- gaseous SiCl(NMe2)2⁻, singlet, anion of: chlorobis(dimethylamido)silicon: ωB97X-D3(BJ) Hirshfeld charge of the silicon atom 0.01 e, Hirshfeld charge of the chlorine atom -0.36 e, minimum Hirshfeld charge of any NMe2 ligand -0.34 e, max q_Hirshfeld(NMe2 ligand) -0.31 e
- clean (110)-oriented NiAl surface, surface Ni atom (bonded to 6 Al and 4 Ni, and to Si of the adsorbate; 0.1 Å below the adsorbate-free surface's top heavy atom) beside reacted SiCl4 (split into Cl3Si (on Al and Ni) and Cl (on Al and Ni)), coverage 1.08 per nm²: RPBE ΔSCF on r²SCAN+rVV10 geometries (remark: its lab check passed, but had no case like this; other products may be lower) Ni 2p3/2 binding energy (referenced to the Fermi level, calibrated to one measured line) 853.48 eV, Ni 2p3/2 core-level shift with respect to the substrate line 0.60 eV
- amorphous InGaZnO4, Zn atom (bonded to 4 O at 1.92 to 2.02 Å), defect-free, quenched sample 4: DFT (r2SCAN) (remark: such values missed their lab check; a learned potential made the glass) nuclear quadrupole coupling constant C_Q of ⁶⁷Zn 18.5 MHz, EFG asymmetry parameter η 0.34
- elementary step AlH(CH₃)₂* + TiF₄* → AlH(CH₃)₂F* + TiF₃* on Al-terminated Al₃Ti(110): optB88-vdW//rev-vdW-DF2 (remark: the same calculation in rev-vdW-DF2 missed its lab check) activation energy relative to the separately adsorbed reactants 0.74 eV